Calculated properties

| crystal | functional | energy relative to the trigonal prismatic (2H) structure [meV/atom] |
|---|---|---|
| Td-WSe$_{2}$ | PET-OMat-S+D3(BJ) (machine-learned potential) | 106.8 |